DFT results

Calculations on an O atom (neighbours In at 2.07 Å (which has 5 O), In at 2.12 Å (5 O), In at 2.18 Å (6 O), In at 2.22 Å (6 O)) in amorphous InGaZnO_x (In/Ga/Zn molar ratio 10/1/1) (pristine, quenched model 6, 1 eV broadening, energies calibrated against the measured ZnO peak) with r2SCAN with a full core hole (remark: such values missed their lab check; a learned potential made the glass) yield an O K-edge onset energy (σ = 0.25 Mb) of 531.93 eV, a centroid energy of the O K-edge absorption spectrum between 528 and 548 eV of 538.47 eV, an O K-edge NEXAFS peak position (1st of 3) of 533.5 eV, a photon energy of O K-edge absorption peak 2 of 3 of 536.5 eV and an oxygen K-edge NEXAFS peak position (3rd peak out of 3) of 539.3 eV.
With LAK with a full core hole on r2SCAN geometries, we obtain for an O atom (neighbours Ga at 1.88 Å (which has 4 O), In at 2.03 Å (5 O), In at 2.11 Å (3 O); 3.15 Å from the defect) at an O vacancy (charge 0; the missing O was bonded to 1 In and 2 Ga; nearest metals In at 1.6 Å, Ga at 1.6 Å, Ga at 2.5 Å, Ga at 3.3 Å and Ga at 3.6 Å) in InGaZnO4 in a low-density amorphous state at 4.75 g/cm³ (smeared by 1 eV, energy axis anchored to the peak position measured for ZnO) (remark: such values missed their lab check; a learned potential made the glass; includes a lasting rearrangement of the glass) an O K-edge onset energy (σ = 0.25 Mb) of 531.31 eV, a centroid energy of the O K-edge absorption spectrum between 528 and 548 eV of 538.50 eV, an O K-edge NEXAFS peak position (1st of 4) of 533.6 eV, a photon energy of O K-edge absorption peak 2 of 4 of 536.6 eV, an oxygen K-edge NEXAFS peak position (3rd peak out of 4) of 541.5 eV and a X-ray absorption peak energy Ep (O K edge, 4th of 4 peaks) of 544.2 eV.